crystal; symmetry; case; theory; remark; surface energy σ [J m⁻²]; measured
NdWN3(010) slab; Pna21, No. 33; -; r²SCAN; -; 1.52; -
Ba3Tb4O9; P21; (100) surface; r²SCAN; -; 0.89; -
TlIn2I3; P-3m1; (11-21) surface; r2SCAN+rVV10; -; 0.25; -
TiSnO4(110) slab; Pc, No. 7; -; r²SCAN; -; 1.46; -
Zn(OH)2·H2O(010) slab; P1, No. 1; -; GGA-PBEsol; may be polar; 0.94; -
rock salt InAs(110) slab; Fm-3m, No. 225; -; r²SCAN; -; 0.53; InAs (F-43m): surface energy 0.43 J/m² (single crystal, (110) face, indentation)
Ge8Se7S; P-1; (-112) surface; r2SCAN+rVV10; -; 0.33; -
BiIn3Te4(105) slab; I4/mmm, No. 139; -; r2SCAN+rVV10; -; 0.41; -
LiCo2Ga3; P-3m1; (11-20) surface; r²SCAN; -; 1.14; -
Fe5SiB2(103) slab; I4/mcm, No. 140; -; r²SCAN; -; 2.48; -
Be2NiO3(116) slab; P-4m2, No. 115; spin-restricted; r²SCAN; -; 1.66; -
Cr3BeSiB4; Imm2; (114) surface, no spin; GGA-PBEsol; -; 2.57; -
MgCu2Sn(10-10) slab; P63/mmc, No. 194; -; r²SCAN; -; 0.84; -
Na7Ge3Se7(111) slab; P-1, No. 2; -; r2SCAN+rVV10; -; 0.38; -
K2BiIrO6(110) slab; Fm-3m, No. 225; -; r²SCAN; -; 0.39; -
LiInSi; F-43m; (331) surface; r2SCAN+rVV10; perhaps lowered by a distortion; 0.74; -
KBaYWO6(210) slab; P42/mmc, No. 131; -; r2SCAN+rVV10; -; 1.31; -
AlRhO3(11-23) slab; R3c, No. 161; -; r²SCAN; may be polar; 2.04; -
CrRe4N3(0001) slab; P-6m2, No. 187; spin-restricted; r²SCAN; -; 1.10; -
Mg2Cu6Si3; Ibam; (101) surface; r²SCAN; perhaps lowered by a distortion; 0.77; -
Fe6Be3Ga2Si5(001) slab; P4/mmm, No. 123; -; GGA-PBEsol; -; 1.50; -
NaPb2LaSe4; Imma; (001) surface; r²SCAN; -; 0.28; -
SnSeS(10-14) slab; P-3m1, No. 164; -; r2SCAN+rVV10; -; 0.41; -
Ga3OCl5(01-1) slab; P-1, No. 2; -; r2SCAN+rVV10; -; 0.14; -